Calculated properties

[rev-vdW-DF2] CHOH on acac-precovered Ir(111) (3.1 acac/nm²), 1.61 nm² cell, acac: acetylacetonate (remark: the layer rearranges into a lower form than its reference; the layer has a lower arrangement that the search missed; the search may have missed a lower arrangement of the layer): shortest C–Ir bond length between adsorbate and surface = 2.01 Å, length of the C–H bond in the adsorbed state = 1.09 Å, length of the C–O bond in the adsorbed state = 1.37 Å, length of the O–H bond in the adsorbed state = 1.00 Å